- Cu2CdSnSeTe3 [Cm], P substituting for Te (site 2 of 2), 8.33% P: PBEsol+D3 computed gap between filled and empty levels 0.000 eV
- chalcopyrite CuBSe2: r²SCAN shear modulus (Hill average) 54.38 GPa, Young's modulus (Hill average) 137.6 GPa, elastic constant C11 151.1 GPa, elastic constant C12 69.30 GPa, elastic constant C13 75.08 GPa, elastic constant C33 139.6 GPa
- Ta2WMoSe8 [P3m1]: LDA density of states within about 0.4 eV of the Fermi level 0.363 states/eV per atom
- Ta8Ni [I4/mmm, no. 139], (110) surface plane, t_film = 13.5 Å: PBEsol work function 4.92 eV
- Sc5Zn4Al [P4/mmm, no. 123], (110) surface plane, t_film = 9.3 Å: r²SCAN density of states within about 0.2 eV of the Fermi level 1.082 states/eV per atom
- SnGeSi [Imma, no. 74], (010) surface plane, hydrogen-terminated film, 6.3 Å thick: LDA ionization potential 4.12 eV
- Cu6Zn [R-3, no. 148], (10-11) surface plane, t_film = 8.5 Å: PBEsol surface energy 1.96 J/m²
- MgCdZnSe3 [Imm2], Al substituting for Zn, 1 in 5: N12 (remark: doubtful: it includes the strain energy of another functional's geometry) substitution energy 0.99 eV
- BiAlO3 [Pcca, no. 54], (001) surface plane, t_film = 9.8 Å: HISS+SOC computed smallest direct gap 3.157 eV
- CoGa2Al6 [Immm], (001) surface, 18.7 Å film: r²SCAN+rVV10 surface energy 1.16 J/m²
- Sc2Ag6As4O15N [Cm]: HSE06 lattice constant a 16.53 Å, lattice constant b 5.764 Å, lattice constant c 9.164 Å
- NbAu [P4/mmm, no. 123], (110) surface plane, t_film = 10.0 Å: r²SCAN surface energy 1.83 J/m²
- Ca4Ag2InGa [R-3m, no. 166], Hg_Ga center, 1 of 4 replaced: r²SCAN+SOC (remark: doubtful: it includes the strain energy of another functional's geometry) substitution energy -0.44 eV
- V3Ru [Fm-3m, no. 225]: r²SCAN lattice constant a 5.945 Å, density 8.025 g/cm³, mean distance to the nearest neighbour 2.574 Å, shortest distance between two atoms 2.574 Å
- A15 V3Si, Pd_Si center, 1 of 8 replaced: SCAN density of states within about 0.4 eV of the Fermi level 1.064 states/eV per atom
- MgZn2O3 [P-3m1, no. 164], (11-20) surface plane, t_film = 9.0 Å: AM05 ionization potential 4.55 eV
- La3Cu4P4O2 [I4/mmm, no. 139], (101) surface plane, t_film = 3.9 Å: r²SCAN+rVV10 density of states within about 0.2 eV of the Fermi level 0.232 states/eV per atom
- Ba2CN2I2 [C2/m], (010) surface, 11.9 Å film: PBEsol electron affinity 1.71 eV
- ZrTe [P-6m2], In substituting for Zr, 1 in 18: PBEsol substitution energy 2.97 eV
- Na2B2Se7 [P-1, no. 2], Sr_Na center, 1 of 8 replaced: r²SCAN+D3(BJ)-ATM computed widest gap near the Fermi level 1.280 eV, computed gap between filled and empty levels 0.000 eV
- Sb10Se3 [R-3m, no. 166], neutral V_Sb center (site 3 of 5), 52-atom cell, Sb-rich growth conditions: rVV10 defect formation energy 1.80 eV
- W2GeSi3 [P21/m, no. 11], As_Ge center, 1 of 4 replaced: HSE06 (remark: doubtful: it includes the strain energy of another functional's geometry) substitution energy 0.58 eV
- Ge8S3Te5 [Pm, no. 6], Se_Te center (site 1 of 5), 1 of 10 replaced: PBEsol (remark: doubtful) substitution energy -0.28 eV
- HfTiMoNi [P4mm]: PBEsol elastic constant C13 112.9 GPa, elastic constant C33 268.4 GPa, elastic constant C44 49.41 GPa, Poisson's ratio (Hill average) 0.352, longitudinal speed of sound in a polycrystal 4.876 km/s, transverse speed of sound in a polycrystal 2.333 km/s